- orthorhombic Fe2LuGeC (Cmcm): GGA-PBE ΔH_f -0.42 eV atom⁻¹